Computed values

Crystal, Space group, Case, Theory, Remark, Lowest ω_opt(Γ) (< 0 if imaginary) [cm-1]
MnNi12Ag3, P4/mmm, -, PET-OMat-S (machine-learned potential), -, 70.34
BaNiPb₃, I4mm, -, SevenNet-l3i5 (machine-learned potential), -, 32.63
RbSbTe₂, R3m, -, GGA-PBEsol, -, 56.86
MgZrCu₄, F-43m, -, PET-OMAD-S (machine-learned potential), -, 107.3
Ni₃PdAu₄Bi₈, P-3m1, -, PET-OMat-S (machine-learned potential), -, 38.24
Li3PO4, Pnma, +1% biaxial strain in the (010) plane, r2SCAN meta-GGA, -, 91.71
AgNi₃Cu₂, P-3m1, -, GGA-PBEsol, -, 92.81
Cs₂Li₂RhO₄, Immm, -, SevenNet-l3i5 (machine-learned potential), -, 24.32
AlFeO3, R3c, -, CHGNet 0.3.0 (machine-learned potential), not the ground state, 169.6
Zr₆ZnBi₂, P-62m, -, GGA-PBEsol, -, 79.72
magnesium tin nitride, R-3m, -, HSE06 hybrid DFT, -, 192.2
CoPt₅, Cmmm, -, EAM (force field), -, 91.70
antiperovskite Lu3AlC, Pm-3m, on the lattice of Lu3TlC, r2SCAN meta-GGA, -, 89.28
Co3Ge2Te2, R-3m, -, MACE-MPA-0 (machine-learned potential), doubtful: it relaxed to a cell whose proportions differ from the given one's by over 8%, -107.2
Ag₈Al, I4/mmm, -, PET-OMAD-S (machine-learned potential), -, 88.37
GaAl4Sb5, I-4m2, -, GGA-PBEsol, -, 46.76
In₅As₂Sb₃, Imm2, -, PET-OMAD-S (machine-learned potential), -, 38.62
C₇H₁₀O₅, P2₁, at 3 GPa, r2SCAN+D3(BJ), -, 62.68
Ta₄Ir, I4/m, -, GGA-PBEsol, -, 106.5
PbRhO₃, P6₃/mmc, -, MACE-MPA-0 (machine-learned potential), -, -178.0
C₃H₃BrN₂O₃, P2₁/m, -, MACE-MPA-0+D3(BJ) (machine-learned potential), -, -32.93
Ni₂CuSn, P4/mmm, -, HSE06 hybrid DFT, -, 135.9
KAgCl₃, R-3c, -, PET-OMat-S (machine-learned potential), -, -78.76
C₅H₈NO₃PS, P2₁/c, -, rVV10, -, 52.17
BaHfP₂, P4/nmm, -, PET-OMat-S (machine-learned potential), -, 49.96
Y₂Pt₅Si₂, P4/mmm, -, r2SCAN meta-GGA, -, 70.62
RuPb2, P4/mmm, -, DFT-LDA, -, 53.71
Fe₆GaMg, P4/mmm, -, GGA-PBEsol, -, 155.2
Pt₃Ni₂Al, Cmmm, -, EAM (force field), -, 73.12
LaZnGe, P6₃/mmc, -, HSE06 hybrid DFT, -, 80.30
Ni2AuAgSb4, P2/m, -, PET-OMat-S (machine-learned potential), -, 49.27
Hf₃Ga₃Al₂, Pmmm, -, PET-OMAD-S (machine-learned potential), -, 82.79